PBEsol on rescaled r²SCAN geometries run on Ni₂Al₃ in P3̄m1, No. 164, free-standing [101̄0] nanowire (d = 0.47 nm), Al₅Ni₄ per period, 9 atoms in total (remark: partly reconstructed from the ideal cut; functionals differ widely on its moments; its moments gain little, and may vanish with more k-points) finished: largest local magnetic moment on any atom = 0.00 μB
RPBE on rescaled r²SCAN geometries run on Os in P63/mmc, free-standing 3.01 nm thick (11-20) film, 22 atomic layers (remark: functionals differ widely on its moments) finished: largest local magnetic moment on any atom = 0.21 μB, algebraically smallest magnetic moment on any atom (largest moment defined as positive) = 0.00 μB, net total of the atom-resolved magnetic moments (44-atom cell) = 0.96 μB